Calculated properties

Crystal, Space group, Case, Theory, Remark, Result
transition structure for gas-phase silyl-group transfer between NbBr5 and SiH2Cl2 to form Nb(SiHCl2)Br4 and HBr, -, on the singlet potential energy surface, ωB97X-D3(BJ), -, bond-forming H···Br distance 1.50 angstrom; H–Br Mayer bond order (forming bond) 0.68
W, Im-3m, "ordered alloy with Be on 1 of 16 W sites, neutral W15Be cell of symmetry Pm-3m, in tension along [100], other stresses relaxed", r²SCAN, -, true tensile stress at 15% strain 26.3 GPa; true tensile stress at 17.5% strain 24.9 GPa
"tetragonal ZrO2:La,V (P42/nmc, 9.38% La and 9.38% V relative to all cations)", -, "fully relaxed, single Zr26La3V3O64 SQS", HSE06 on r2SCAN+rVV10 geometries, "not checked against measurements; the tetragonal cell is distorted, and is tetragonal only on average", theoretical VBM–CBM gap (counting any defect levels) 3.7 eV
the transition state in the aqueous cleavage of the Si-O bond of Si(CH3)3-OH (a cluster model of a low-k organosilicate) by acid hydrolysis with H3O⁺, -, "3 further explicit waters, etchant at 1 mol/L, direct path with no adduct; at this point: Si-O forms and Si-O breaks", ωB97M-V/SMD//B3LYP-D4, -, Wiberg bond index of the Si–O bond to the leaving group 0.49; IAO charge on the central Si atom 1.55 e; IAO charge on the leaving O -0.69 e; Wiberg bond index (WBI) for the incipient Si–O bond 0.09